First-principles data

monoclinic Sr2Ag2ZrS5 in C2/m | DFT (r2SCAN) | E_f -1.56 eV per atom
BaLaO in P4/nmm | DFT (r2SCAN) | E_f -2.02 eV per atom
Sc2GeN in P63/mmc | DFT (r2SCAN) | E_f -1.44 eV per atom
orthorhombic LaPb2Bi2 in Cmcm | DFT (r2SCAN) | E_f -0.50 eV per atom
Y2O3 in R-3 | DFT (r2SCAN) | E_f -3.84 eV per atom [expt.: Y2O3 (C-type (bcc), Ia-3): formation enthalpy = -1906 kJ/mol (298.15 K)]
PmS2 in P21/c | DFT (r2SCAN) | E_f -2.04 eV per atom
triclinic YCr8Ti7F48 in P-1 | r²SCAN+U | E_f -3.40 eV per atom
tetragonal LiCd2GaS4 in I-42m | r²SCAN+rVV10 | E_f -0.98 eV per atom
hexagonal Hf2ZrB6 in P6/mmm | DFT (r2SCAN) | E_f -1.07 eV per atom
rhombohedral Y2GeS in R-3m | DFT (r2SCAN) | E_f -1.69 eV per atom
hexagonal LuAl3C3 in P6_3/mmc | DFT (r2SCAN) | E_f -0.47 eV per atom
orthorhombic Zr2SeS2 in Fddd | DFT (r2SCAN) | E_f -1.76 eV per atom